DFT results

formula & space group & system & measured & theory & remark & result \\
\hline
Ba2LaRuO6 & P-1 & neutral Ba vacancy, 30-atom cell & - & PBEsol+DMFT & not the ground state & largest long-lived d-shell local moment in the paramagnetic state 2.234 Bohr magnetons; largest instantaneous d-shell magnetic moment 2.587 Bohr magnetons \\
CoAu₂AgIn & P3m1 & - & - & HISS & - & magnetization M 0.40 μB/atom \\
Rb₃NaMo₂O₈ & P3̄m1 & - & - & r2SCAN & - & lattice parameter a 6.128 angstrom; length of lattice vector c 7.887 angstrom \\
GdPt₂Si₂ & P4/nmm & (100) face, 6.3 Å slab & - & HSE06 & - & magnetization M 1.50 μB/atom \\
pyrite-type SiN₂ & - & W substitutional on Si, 1/16 substitution & - & AM05 & - & calculated largest Eg near the Fermi energy 2.301 eV; calculated gap between the highest occupied and lowest unoccupied levels 0.134 eV \\
Sr₄Sb₂N & I4/mmm & (100) face, 10.0 Å slab & - & HSE06 & - & density of states within about 0.2 eV of the Fermi energy 0.959 states/eV per atom \\
MgZr₅In₆ & P1̄ & - & - & LDA & - & density of states within about 0.4 eV of the Fermi energy 0.624 states/eV per atom \\
ZrCoCu2 & Fmmm & - & - & PBEsol & - & elastic-constant Debye temperature TD 352.0 K \\
TiWRu₃Co₃ & P4mm & neutral Ti-on-Co antisite defect (next to 6 Co, 2 Ru, 2 Ti and 2 W), 32-atom simulation cell & - & PBEsol & - & density of states within about 0.4 eV of the Fermi energy 1.070 states/eV per atom \\
RbGeBr2I & P21/m & neutral I vacancy, 30-atom cell, from the pure elements & - & r2SCAN & - & E_form 2.33 eV \\
Y₂V₂O₇ & C2/m & (110) face, 5.3 Å slab & - & PBEsol+SOC & - & magnetization M 0.18 μB/atom \\
TiMo₃N₄ & P3m1 & - & - & HSE06 & - & heat of formation -0.70 eV per atom \\
Sc2TeSe & P-6m2 & neutral C interstitial, 48-atom cell & - & r2SCAN & - & density of states within about 0.4 eV of the Fermi energy 0.635 states/eV per atom \\
baddeleyite-type TiO₂ & - & Y substitutional on Ti, 12.5% Y-doped & TiO2 (TiO2(B)): band gap = 3.0 eV (n-type) & TASK & - & calculated largest Eg near the Fermi energy 3.267 eV; calculated gap between the highest occupied and lowest unoccupied levels 0.000 eV \\
SrAl2H2 & P-3m1 & (11-20) surface, 9.0 Å film & - & vdW-DF2 & - & density of states within about 0.2 eV of the Fermi energy 0.396 states/eV per atom \\
LaCoSb₂ & P4/nmm & neutral Sb monovacancy (8-fold site), supercell size: 32 atoms, reference: pure elements & - & PBEsol & - & E_form 1.29 eV \\
Rh2ZnGe & Fm-3m & - & - & PBEsol & - & density of states within about 0.2 eV of the Fermi energy 0.481 states/eV per atom; ⟨vF⟩ 4.114 10⁵ m/s \\
Y₃Sc₂InN₆ & P4mm & neutral Sc-on-Y antisite defect (site 1 of 3), supercell size: 48 atoms, reference: pure elements & - & r²SCAN+D3(BJ) & - & E_form -0.35 eV \\
CdCN₂ & R3̄m & Tl substitutional on Cd, 1/8 substitution & - & r2SCAN & - & lattice parameter a 3.587 angstrom; length of lattice vector c 14.61 angstrom; mean distance between the dopant and its 6 nearest neighbours 2.547 angstrom; relative change in volume per atom 2.682 % \\
Mg2Pd3Sn2 & R3m & Cd substituting for Pd (site 2 of 3), 1 in 12 & - & r2SCAN & - & density of states within about 0.4 eV of the Fermi energy 0.362 states/eV per atom \\
Sc₂CuS & Cmcm & (001) face, 11.2 Å slab & - & r²SCAN+D3(BJ)-ATM & - & specific surface energy 1.56 J/m2 \\
Mg3N2 & Ia-3 & Br substituting for N (site 2 of 2), 1 in 16 & - & r2SCAN & - & lattice parameter a 10.14 angstrom; mean distance between the dopant and its 6 nearest neighbours 2.607 angstrom; relative change in volume per atom 6.394 % \\
Mg2Zn3Al2 & - & (010) film, about 10 Å thick (on the ordered crystal's own axes), with Ag for the outermost Mg & - & HISS & doubtful & density of states within about 0.2 eV of the Fermi energy 0.349 states/eV per atom \\
Ca₅Sn₃H & Fmmm & - & - & r2SCAN & - & lattice parameter a 11.56 angstrom; b-axis lattice constant 11.56 angstrom; length of lattice vector c 14.90 angstrom \\